Calculated properties

Formula; Space group; System; Method; Remark; Result
amorphous Al2O3 at zero adsorbate coverage; -; reaction AlCl3(NH3)* + NH3(g) → AlCl3(NH3)2* at a top Al atom (originally bonded to 3 O), A = 1.11 nm² per surface cell; ωB97M-V//r²SCAN+rVV10; "not checked against measurements; a state may be metastable; one patch of a glass that a learned potential made"; reaction energy of the ligand's uptake -0.94 eV
amorphous SiO2 after drying, with 1.4 free OH/nm² and exposed, strained Si centers; -; "surface Si atom (bonded to 4 O, and to O of the adsorbate; 1.0 Å below the adsorbate-free surface's top heavy atom; one of 2 alike) beside intact adsorbed Si(nPr)(OMe)3, surface coverage 0.69 nm⁻²"; PBEsol ΔSCF on r²SCAN+rVV10 geometries; "its lab check passed, but had no case like this; one small patch, and a learned potential made the glass; the surface is metastable, as it has a lower form"; "core-level Si 2p3/2 binding energy (from the vacuum level of the adsorbate-free surface, calibrated to one measured line) 109.14 eV; core-level Si 2p3/2 binding-energy shift (relative to the substrate's own line) 0.57 eV"
gas-phase reaction ZnH(tBu) → ZnH2 + Me2C=CH2; -; -; CCSD(T)//PBE0-D3(BJ); not checked against measurements; activation enthalpy at 298 K (one step) 185.7 kJ/mol
zincblende AlSb; -; interstitial F (F_i), at the chemical-potential limit giving the lowest formation energy, Δμ(F) = -5.06 eV (elemental reference); r²SCAN+rVV10 with HSE06 band edges; "a lower state may be missing; not checked against measurements"; "formation energy with Fermi level at valence band top (charge +1) 1.96 eV; formation energy with Fermi level at valence band top (charge -1) 2.50 eV; formation energy with Fermi level in mid gap 1.62 eV"
HF-mediated Si–N bond scission in the SiBN model cluster Si(NH2)3-NHBH2 in water; -; extra explicit waters: 3, etchant: 1 M, mechanism: associative; r²SCAN-D4/SMD//B3LYP-D4; "this method missed its lab check; probably overstates the barrier, as another protonated group would leave first; ωB97M-V's Si-N barriers are far below those from measured etch rates"; "Gibbs energy barrier at 25 °C (largest rise from the reactants or any minimum reached first, even off the path) 86.8 kJ/mol; log10 of the Eyring rate per bond in s⁻¹ (25 °C, 1 mol/L of etchant) -2.4"
monoclinic HfO2; P21/c, monoclinic; Se-on-O substitution (SeO), at the O site with 4 Hf neighbors (average distance 2.20 Å), spin moment 0 μB in the +6 charge state and 1 μB in the +5 charge state, with the +6 charge state in a metastable structure; DFT-r2SCAN; "it has rearranged away from the named sites; one charge is never the lowest (negative U); an unsure charge correction; one charge would lose its carrier to a band"; "mass-weighted displacement ΔQ between the charge states (+6/+5) 8.69 amu^½ Å; largest displacement of an atom between the charge states (+6/+5) 0.69 Å"
Mo-site Hf paired with a neighbouring Se vacancy in free-standing ML 2H-MoSe2; -; -; rev-vdW-DF2; such values missed their lab check; "transition level above valence band (+1/0) -0.21 eV; transition level below conduction band (+1/0) 1.71 eV; transition level relative to the vacuum level (+1/0) -5.75 eV; transition level above valence band (0/-1) 0.50 eV; transition level below conduction band (0/-1) 0.99 eV; transition level relative to the vacuum level (0/-1) -5.03 eV"
interstitial O in a stack of amorphous Al2O3 between W(110) electrodes; -; 3.5 Å inside the electrode from interface 1, 8.8×10¹³ per cm²; DFT-HSE06; "one site in one model; not checked against measurements"; formation energy at the electrode's Fermi level (against O2 molecules) 0.71 eV
aqueous cleavage of the Si-O bond of Si((CH2)3NH2)(OH)2-OSiH3 (a cluster model of a low-k film or a silane's monolayer) by HF2⁻; -; extra explicit waters: 3, etchant: 1 M, mechanism: associative; PBE0-D3(BJ)/SMD//B3LYP-D4; "this method missed its lab check; the change with temperature is unreliable"; log10 of the Eyring rate per bond in s⁻¹ (80 °C, 1 mol/L of etchant) 4.1
CHOH adsorbed on the silicon-terminated (021) face of the C49 polymorph of TiSi2 (a axis shortest, b axis longest); -; -; optB88-vdW//rev-vdW-DF2; the same calculation in rev-vdW-DF2 missed its lab check; formation energy (against CH4(g), H2O(g) and H2(g)) 1.46 eV
W(CH3)4* → W(CH3)3* + CH3* on Si-terminated tetragonal WSi2(112); -; -; r²SCAN+rVV10//rev-vdW-DF2; "the same calculation in rev-vdW-DF2 missed its lab check; no saddle, as the path falls straight to the products"; energy of the proposed path's top above the adsorbed reactant 0.09 eV
m-ZrO2; -; Te-on-O substitution (TeO), most favourable atomic arrangement for each defect charge; DD-r²SCAN; not checked against measurements; "transition level above valence band (+2/0) 3.27 eV; pressure coefficient of the transition level's height above the valence band (+2/0) -26 meV/GPa; pressure coefficient of the transition level's depth below the conduction band (+2/0) 28 meV/GPa"
gas-phase reaction Si(CH3)3(NHSi(CH3)3) + Si(NH2)4 → Si(CH3)3(NHSi(NH2)3) + Si(CH3)3(NH2); -; "second reactant: a molecular model of an amino group; surface modeled: silicon nitride"; ωB97X-D3(BJ); -; "activation entropy at 298 K and 1 bar (from separated reactants, singlet path) -197.2 J/(mol K); zero-point contribution to the activation enthalpy (from separated reactants, singlet path) 2.3 kJ/mol"
reaction InHI2(g) + e⁻ → InI2(g) + H⁻(g); -; -; PBE0-D3(BJ)//ωB97X-D3(BJ); not checked against measurements; thermochemical threshold energy at 0 K 1.96 eV
SiO2 on Si(001) (model 2); -; "regular Si-Si bond with added H and NH2 (charge 0; 0.4 Å into the Si from the interface; nearest its centre are Si at 0.5 Å, O at 1.4 Å and O at 1.5 Å) in a stack"; PBEsol on HSE06 geometries; "atoms' shifts narrowly missed their lab check; one small model of the interface"; "initial-state O 1s binding-energy shift caused by the defect (one atom 3.7 Å from the defect's centre) 0.17 eV; initial-state Si 2p binding-energy shift caused by the defect (one atom 3.7 Å from the defect's centre) -0.35 eV; initial-state O 1s binding-energy shift caused by the defect (one atom 3.8 Å from the defect's centre) 0.24 eV; initial-state O 1s binding-energy shift caused by the defect (one atom 3.9 Å from the defect's centre, the lower in value of 2 sorts there) 0.07 eV; initial-state O 1s binding-energy shift caused by the defect (one atom 3.9 Å from the defect's centre, the higher in value of 2 sorts there) 0.20 eV; initial-state Si 2p binding-energy shift caused by the defect (one atom 3.9 Å from the defect's centre) -0.08 eV"
amorphous oxide of In and Ga in the atomic ratio 1:2; -; "Ga atom (bonded to 5 O; to 6 O without the defect; 3.67 Å from the defect) at an O vacancy (charge +2; the missing O was bonded to 2 In and 1 Ga; nearest metals Ga at 2.1 Å, In at 2.4 Å, In at 2.7 Å, Ga at 3.0 Å and Ga at 3.4 Å)"; LAK on r²SCAN geometries; "such values missed their lab check; a learned potential made the glass"; quadrupole coupling C_Q of ⁷¹Ga -22.8 MHz
gas-phase WF5⁺ production via e⁻ + WF5(NH2) → WF5⁺ + NH2 + 2e⁻; -; -; PBE0-D3(BJ)//ωB97X-D3(BJ); not checked against measurements; thermochemical threshold energy at 0 K 12.33 eV
pair of neutral Li and Lu atoms in vacuum; -; lowest state found, E(AB) − E(A) − E(B); scalar-relativistic CCSD(T); not checked against measurements; "interaction energy (0.9 Å apart) 49.79 eV; interaction energy (1 Å apart) 32.81 eV; interaction energy (1.1 Å apart) 21.79 eV; interaction energy (1.2 Å apart) 14.63 eV; interaction energy (1.3 Å apart) 9.973 eV; interaction energy (1.4 Å apart) 6.926 eV"
Cu2O; Pn-3m; Cl on O's site next to a vacancy of O, charge +1; DFT-r2SCAN; such values missed their lab check, which had only other elements; "initial-state Cu 2p binding-energy shift from the perfect crystal (one atom 0.5 Å from the defect's centre) 0.54 eV; initial-state Cu 2p binding-energy shift from the perfect crystal (mean over 3 atoms 2.8 Å from the defect's centre) 0.47 eV; initial-state Cu 2p binding-energy shift from the perfect crystal (mean over 6 atoms 3.0 Å from the defect's centre) 0.58 eV; initial-state Cu 2p binding-energy shift from the perfect crystal (one atom 3.2 Å from the defect's centre) 0.78 eV; initial-state Cu 2p binding-energy shift from the perfect crystal (mean over 2 atoms 3.3 Å from the defect's centre) 0.78 eV"
the gas-phase reaction MoO2(OMe)2 → MoO2(OMe) + OMe; -; -; ωB97M(2)//PBE0-D3(BJ); not checked against measurements; bond dissociation enthalpy at 298 K 405.1 kJ/mol
gaseous SnMe2(NH2)2; -; name: diamidodimethyltin; B2GP-PLYP-D3(BJ)//ωB97X-D3(BJ); not checked against measurements; "vertical ionization energy 8.64 eV; adiabatic ionization energy 8.01 eV"
the gas-phase dissociative ionization e⁻ + n-C3F7OCF=CF2 → n-C3F7 + CF2CFO⁺ + 2 e⁻; -; parent molecule: perfluoro(propyl vinyl ether); r²SCAN-D4//ωB97X-D3(BJ); -; thermochemical threshold energy at 0 K 11.45 eV
ordered Mg0.125Zn0.875Se; F-43m, cubic; Ti-on-Mg substitution (TiMg), alloy with an ordered atomic arrangement; DFT-HSE06; -; "distance from the Ti atom to its nearest neighbour, Se (charge +2) 2.40 Å; displacement of the Ti atom from the lattice site (charge +2) 0.02 Å; distance from the Ti atom to its nearest neighbour, Se (charge +1) 2.48 Å; displacement of the Ti atom from the lattice site (charge +1) 0.02 Å"
the gas-phase dissociative electron attachment e⁻ + GeH(NH2)2 → GeH(NH2)⁻ + NH2; -; -; PBE0-D3(BJ)//ωB97X-D3(BJ); not checked against measurements; thermochemical threshold energy at 0 K 1.67 eV